Task: estimate the PBEsol result for Ba2 O6 Pd1 Zr1 (Fm-3m) (remark: doubtful).
Answer: orientationally averaged effective hole mass (harmonic average) 2.421 m0